Ag2Ge3Te4 in C2/m by r2SCAN+rVV10 shifted to the HSE06 gap → static refractive index n(0) 5.27, ion-clamped dielectric constant 27.8, optical constant n at 589 nm 4.70, optical birefringence (λ → ∞) 1.798, birefringence at a wavelength of 589 nm 0.298, E$_{onset}$ (direct absorption, α = 1/μm) 1.13 eV
C$_{10}$H$_{9}$BrN$_{4}$OS in P$\bar{1}$, #2 by r2SCAN+rVV10 shifted to the HSE06 gap → static refractive index n(0) 1.87, ion-clamped dielectric constant 3.50, optical constant n at 589 nm 1.95, optical birefringence (λ → ∞) 0.371, birefringence at a wavelength of 589 nm 0.441, reciprocal dispersive power 13
KPbMnBr$_{6}$ in P$\bar{3}$1c, #163 by r2SCAN+U+rVV10 shifted to the HSE06 gap → static refractive index n(0) 2.12, ion-clamped dielectric constant 4.51, optical constant n at 589 nm 1.99, optical birefringence (λ → ∞) 0.068, birefringence at a wavelength of 589 nm 0.010, E$_{onset}$ (direct absorption, α = 1/μm) 1.01 eV
K$_{2}$MnBr$_{4}$Cl$_{2}$ in C2/m, #12 by r2SCAN+U+rVV10 shifted to the HSE06 gap → static refractive index n(0) 2.24, ion-clamped dielectric constant 5.04, optical constant n at 589 nm 3.00, optical birefringence (λ → ∞) 0.267, birefringence at a wavelength of 589 nm 0.570, E$_{onset}$ (direct absorption, α = 1/μm) 1.67 eV
GaV$_{3}$O$_{9}$ in C2/c, #15 by r2SCAN shifted to the HSE06 gap → static refractive index n(0) 2.01, ion-clamped dielectric constant 4.04, optical constant n at 589 nm 2.09, optical birefringence (λ → ∞) 0.036, birefringence at a wavelength of 589 nm 0.033, reciprocal dispersive power 18
Zn$_{3}$V$_{2}$O$_{8}$ in C2/c, #15 by r2SCAN shifted to the HSE06 gap → static refractive index n(0) 2.04, ion-clamped dielectric constant 4.17, optical constant n at 589 nm 2.10, optical birefringence (λ → ∞) 0.064, birefringence at a wavelength of 589 nm 0.071, reciprocal dispersive power 25
La$_{3}$YZr$_{4}$O$_{14}$ in R$\bar{3}$m, #166 by r2SCAN shifted to the HSE06 gap → static refractive index n(0) 2.03, ion-clamped dielectric constant 4.11, optical constant n at 589 nm 2.06, optical birefringence (λ → ∞) 0.000, birefringence at a wavelength of 589 nm 0.000, reciprocal dispersive power 40
KIn$_{3}$S$_{5}$ in C2/m, #12 by r2SCAN shifted to the HSE06 gap → static refractive index n(0) 2.44, ion-clamped dielectric constant 5.95, optical constant n at 589 nm 2.61, optical birefringence (λ → ∞) 0.049, birefringence at a wavelength of 589 nm 0.055, E$_{onset}$ (direct absorption, α = 1/μm) 2.76 eV